In the lab, unstrained CuCl (γ, zincblende, F-43m) shows a density of 4.14 g/cm³. Within PBEsol, zinc-blende CuCl (uniaxially strained by +1% along [001]) is found to have a crystallographic density Dx of 4.425 g/cm³, a mean nearest-neighbor separation of 2.294 Å, a shortest Cl–neighbor distance in the first coordination shell of 2.294 Å, a largest Cl–ligand distance in the first coordination shell of 2.294 Å and a ⟨ε⊥⟩ of -0.458 %. Within PBE, ZnW6SiSe6 [P-6, #174] is found to have a crystallographic density Dx of 10.11 g/cm³, a mean nearest-neighbor separation of 2.677 Å, a unit-cell edge length a of 8.299 Å, a c of 4.600 Å and an avg. NN distance at the Zn site (12 neighbors) of 3.209 Å. In experiments on unstrained TiBaO3 (cubic perovskite, Pm-3m), the density is 6 g/cm³ (approximate). cubic TiBaO3 (+1.6% (110) biaxial strain) was studied in PBE, where its crystallographic density Dx equals 5.842 g/cm³, its mean nearest-neighbor separation equals 2.180 Å, its shortest Ba–neighbor distance in the first coordination shell equals 2.815 Å, its largest Ba–ligand distance in the first coordination shell equals 2.885 Å and its lattice strain Δd/d0 of the (110) planes equals -0.875 %. SnGe3Se4 [C2/m, #12] was studied in r²SCAN, where its crystallographic density Dx equals 5.747 g/cm³, its mean nearest-neighbor separation equals 2.751 Å, its unit-cell edge length a equals 13.40 Å, its b-axis lattice constant equals 4.043 Å, its c equals 7.077 Å and its cell angle beta (conventional cell) equals 100.3 deg. BAlAs2 [P-4m2, #115] was studied in PBE, where its crystallographic density Dx equals 4.202 g/cm³, its mean nearest-neighbor separation equals 2.237 Å, its unit-cell edge length a equals 3.684 Å, its c equals 5.463 Å and its avg. NN distance at the As site (4 neighbors) equals 2.299 Å. In experiments on SnP (hexagonal), the density is 4.98 g/cm³ (298 K). Within PBEsol, SnP [P-6m2, #187] is found to have a crystallographic density Dx of 5.910 g/cm³, a mean nearest-neighbor separation of 2.776 Å, a unit-cell edge length a of 3.703 Å, a c of 3.542 Å and a minimum pair distance r_min around Sn sites of 2.776 Å. Within PBEsol, Sr3SbCl3 [Pm-3m, #221] is found to have a crystallographic density Dx of 3.406 g/cm³, a mean nearest-neighbor separation of 3.104 Å, a unit-cell edge length a of 6.209 Å and an avg. NN distance at the Sb site (6 neighbors) of 3.104 Å. Ti2NdCsO6 [P4/mmm, #123] was studied in PBE, where its crystallographic density Dx equals 6.147 g/cm³, its mean nearest-neighbor separation equals 2.138 Å, its unit-cell edge length a equals 4.007 Å, its c equals 7.890 Å and its avg. NN distance at the Nd site (12 neighbors) equals 2.696 Å.